DFT-r2SCAN predicts that an O atom (bonded to 1 In and 2 Ga; 3.00 Å from the defect) at an O vacancy (charge 0; the missing O was bonded to 2 Ga and 1 Zn; nearest metals Ga at 1.6 Å, Ga at 1.7 Å, Zn at 2.6 Å, Ga at 3.3 Å and Zn at 3.5 Å) in low-density amorphous InGaZnO4 (5.24 g/cm³) (remark: such values missed their lab check; a learned potential made the glass) has an electric quadrupole coupling constant C_Q of the O-17 nucleus of 5.53 MHz and a quadrupolar asymmetry parameter ηQ of 0.41.